First-principles data

1. AgVF5 [No. 15]: r²SCAN+U density-of-states mass of conduction electrons 17 m₀, conduction band effective density of states Nc at 300 K 1.8e+21 cm^-3, energy distance to the next-lowest conduction band with the same spin orientation 0.25 eV, valence-band hole effective mass 3.2 m₀, hole DOS mass mdh 6.2 m₀, effective density of states for holes at T = 300 K 3.9e+20 cm^-3
2. TlVCl2F [No. 123]: r²SCAN+U density-of-states mass of conduction electrons 0.32 m₀, conduction band effective density of states Nc at 300 K 4.5e+18 cm^-3, energy distance to the next-lowest conduction band with the same spin orientation 0.82 eV, valence-band hole effective mass 9.6 m₀, hole DOS mass mdh 19 m₀, effective density of states for holes at T = 300 K 2.1e+21 cm^-3